Computed values

[ωB97M-V//PBE0-D3(BJ)] the gas-phase reaction HfF3Cl → HfF3 + Cl (remark: not checked against measurements): bond dissociation energy at 298 K (as an enthalpy) = 512.7 kJ/mol, Gibbs energy change on reaction at 298 K and 1 bar = 473 kJ/mol, Gibbs energy change on reaction at 500 K and 1 bar = 447 kJ/mol, Gibbs energy change on reaction at 700 K and 1 bar = 421 kJ/mol
[PBE0-D3(BJ)] gas-phase reaction TaCl5(thf) → TaCl5 + THF, thf: tetrahydrofuran: r(Ta-O), leaving ligand, reactant geometry = 2.218 angstrom, total Wiberg-Mayer bond index to the leaving ligand = 0.35, relaxed force constant of the cleaved bond, before cleavage = 105 N/m, Σq_Bader over the atoms of the leaving ligand, reactant state = 0.09 e, vertical bond dissociation energy, electronic energy only = 155 kJ/mol
[LAK on r2SCAN geometries] non-crystalline In–Ga–Zn oxide with [In]:[Ga]:[Zn] = 1:1:2, Zn atom (neighbours O at 1.92, 1.97 and 2.04 Å; H at 1.67 Å; nearest metal In at 3.07 Å; 1.67 Å from the defect) at an O vacancy holding one H (charge -1; as H on metal; the missing O was bonded to 3 In and 1 Zn; nearest metals Zn at 1.9 Å, In at 2.2 Å, In at 2.6 Å, In at 3.1 Å and Zn at 3.7 Å) (remark: such values missed their lab check; a learned potential made the glass; metals trap two of the electrons, and in HSE06 such forms are almost never as stable as charge +1; includes a lasting rearrangement of the glass): ⁶⁷Zn quadrupolar coupling constant C_Q = -15.7 MHz, asymmetry parameter of the nuclear quadrupole interaction = 0.20
[RPBE//r2SCAN+rVV10] rearranged OH-terminated amorphous InGaZnO4 after adsorption of 5.2 HCl/nm², removal of one surface atom as GaCl3(g), cell area 1.16 nm² (remark: not checked against measurements; a rebuilt layer, which a real surface needn't reach; an upper bound; one patch of a glass that a learned potential made): minimum removal energy over the sites sampled, any ligands coming from the surface = 2.25 eV